First-principles data

## IrLa$_{2}$Ni [No. 8]
PET-OMat-S (machine-learned potential) results
maximum phonon frequency at Γ (simulation cell): 246.6 cm⁻¹
ΔH$_{mix}$ relative to LaIr (R$\bar{3}$m) and LaNi (R$\bar{3}$m): -31.05 meV per atom

## post-perovskite MgGeO3 [Cmcm]
DFT-PBEsol results
maximum phonon frequency at Γ (simulation cell): 725.3 cm⁻¹

## GeLi$_{2}$N$_{2}$O$_{2}$Zr [No. 25]
DFT-PBEsol results
maximum phonon frequency at Γ (simulation cell): 684.2 cm⁻¹

## CaPb$_{2}$S$_{2}$SeSrTe [No. 6]
DFT-HSE06 results
maximum phonon frequency at Γ (simulation cell): 212.8 cm⁻¹
ΔH$_{mix}$ relative to SrCaPb$_{2}$TeS$_{3}$ (Pm) and SrCaPb$_{2}$TeSe$_{3}$ (Pm): -9.024 meV per atom

## Ag$_{2}$BeGeSe$_{4}$ [No. 121]
DFT-r2SCAN results
maximum phonon frequency at Γ (simulation cell): 487.3 cm⁻¹

## BaSrCa2O8 [C2/m]
DFT-PBEsol results
maximum phonon frequency at Γ (simulation cell): 949.9 cm⁻¹

## chalcopyrite AgInS2 [I-42d]
DFT-HSE06 results
maximum phonon frequency at Γ (simulation cell): 331.0 cm⁻¹

## Sr2PbSiCl2 [C2/c]
HISS results
maximum phonon frequency at Γ (simulation cell): 337.0 cm⁻¹

## Ba2ZrSnO6 [R-3]
rigid-ion Morse (force field) results
maximum phonon frequency at Γ (simulation cell): 875.1 cm⁻¹

## BrCl$_{3}$Pb$_{4}$Te$_{2}$ [No. 8]
DFT (LDA) results
maximum phonon frequency at Γ (simulation cell): 174.0 cm⁻¹

## PbTe$_{4}$Zn$_{3}$ [No. 215]
DFT-PBEsol results
maximum phonon frequency at Γ (simulation cell): 162.9 cm⁻¹
ΔH$_{mix}$ relative to ZnTe (F$\bar{4}$3m) and PbTe (F$\bar{4}$3m): 89.02 meV per atom

## AgBS$_{2}$ [No. 122]
DFT-r2SCAN results
maximum phonon frequency at Γ (simulation cell): 646.7 cm⁻¹

## Cl$_{6}$Cu$_{3}$K$_{2}$Rb [No. 12]
PET-MAD-S 1.6 (machine-learned potential) results
maximum phonon frequency at Γ (simulation cell): 421.2 cm⁻¹

## Cs2SnPbSb2 [Pm]
DFT-r2SCAN results
maximum phonon frequency at Γ (simulation cell): 155.9 cm⁻¹
ΔH$_{mix}$ relative to CsSnSb (P3m1) and CsPbSb (P3m1): 0.905 meV per atom

## AgBiO$_{2}$ [No. 166]
DFT-HSE06 results
maximum phonon frequency at Γ (simulation cell): 553.3 cm⁻¹

## AlCo$_{2}$Ni [No. 123]
PET-OMat-S (machine-learned potential) results
maximum phonon frequency at Γ (simulation cell): 354.5 cm⁻¹

## La3SbBi2 [Immm]
PET-OMat-S (machine-learned potential) results
maximum phonon frequency at Γ (simulation cell): 131.2 cm⁻¹

## MnO [No. 36], biaxially strained by -2% in the (001) plane
DFT-r2SCAN results
maximum phonon frequency at Γ (simulation cell): 520.2 cm⁻¹
highest spin magnetic moment among all atomic sites: 4.046 Bohr magnetons
ΔE vs. the undeformed cell: 4.142 meV per atom
average of the two in-plane principal stresses (tension taken as positive): -2.587 GPa
measured: unstrained MnO (Fm-3m): ordered moment = 4.79 μB (for Mn)

## MnP-type GePd [No. 62]
PET-MAD-S 1.6 (machine-learned potential) results
maximum phonon frequency at Γ (simulation cell): 222.8 cm⁻¹

## As$_{2}$In$_{4}$NSb [No. 6]
PET-OMAD-S (machine-learned potential) results
maximum phonon frequency at Γ (simulation cell): 460.5 cm⁻¹
ΔH$_{mix}$ relative to In$_{4}$NAs$_{3}$ (Pmm2) and In$_{4}$NSb$_{3}$ (Pmm2): 13.40 meV per atom

## Hg$_{4}$SSe$_{2}$Te [No. 38]
DFT-r2SCAN results
maximum phonon frequency at Γ (simulation cell): 228.3 cm⁻¹
ΔH$_{mix}$ relative to Hg$_{4}$S$_{3}$Te (Amm2) and Hg$_{4}$Se$_{3}$Te (Amm2): 4.501 meV per atom

## Ga2InNAs2 [Imm2]
DFT-PBEsol results
maximum phonon frequency at Γ (simulation cell): 585.9 cm⁻¹

## Ca3SeSi3 [Cmmm]
HISS results
maximum phonon frequency at Γ (simulation cell): 680.0 cm⁻¹

## Br$_{5}$ClRb$_{2}$Te [No. 79]
SevenNet-l3i5 (machine-learned potential) results
maximum phonon frequency at Γ (simulation cell): 235.8 cm⁻¹
ΔH$_{mix}$ relative to Rb$_{2}$TeBr$_{6}$ (I4/m) and Rb$_{2}$TeCl$_{6}$ (I4/m): 1.037 meV per atom

## AlCu$_{2}$GaO$_{4}$ [No. 164], superlattice period 1 + 1
DFT-r2SCAN results
maximum phonon frequency at Γ (simulation cell): 794.3 cm⁻¹

## AgCuHgSiTe$_{4}$ [No. 82]
DFT-r2SCAN results
maximum phonon frequency at Γ (simulation cell): 342.4 cm⁻¹
ΔH$_{mix}$ relative to Cu$_{2}$HgSiTe$_{4}$ (I$\bar{4}$2m) and Ag$_{2}$HgSiTe$_{4}$ (I$\bar{4}$2m): 0.252 meV per atom

## ordered BaTe$_{0.75}$S$_{0.25}$ [No. 221]
DFT-PBEsol results
maximum phonon frequency at Γ (simulation cell): 119.0 cm⁻¹
ΔH$_{mix}$ relative to BaTe (Fm$\bar{3}$m) and BaS (Fm$\bar{3}$m): 61.00 meV per atom

## PbAsO2I [Cmcm]
DFT-PBEsol results
maximum phonon frequency at Γ (simulation cell): 564.3 cm⁻¹

## CsH$_{5}$K$_{3}$Na [No. 8]
DFT-r2SCAN results
maximum phonon frequency at Γ (simulation cell): 793.8 cm⁻¹

## Br$_{4}$ClNbRb$_{2}$Se [No. 107]
PET-MAD-S 1.6 (machine-learned potential) results
maximum phonon frequency at Γ (simulation cell): 343.7 cm⁻¹
ΔH$_{mix}$ relative to Rb$_{2}$NbSeCl$_{5}$ (I4mm) and Rb$_{2}$NbSeBr$_{5}$ (I4mm): 6.722 meV per atom

## Ta3NbNi4Ga4 [P-43m]
DFT-HSE06 results
maximum phonon frequency at Γ (simulation cell): 282.8 cm⁻¹
ΔH$_{mix}$ relative to TaNiGa (F$\bar{4}$3m) and NbNiGa (F$\bar{4}$3m): -0.180 meV per atom

## wurtzstannite Cu$_{2}$Se$_{4}$SnZn
DFT-PBEsol results
maximum phonon frequency at Γ (simulation cell): 227.9 cm⁻¹